DFT results

ωB97M-V/SMD//B3LYP-D4 with no outer waters predicts that the monocation [La(SO₄)(H₂O)₈]⁺ in water solution (capped square antiprismatic, singlet, ligand bound by 1 sulfuryl O; ligand, in any protonation state: sulfate) has a Wiberg bond order from La to the ligand's sulfuryl O of 0.28, a lowest La–O(H2O) WBI of 0.23 and a maximum lanthanum–water bond order (Wiberg) of 0.27.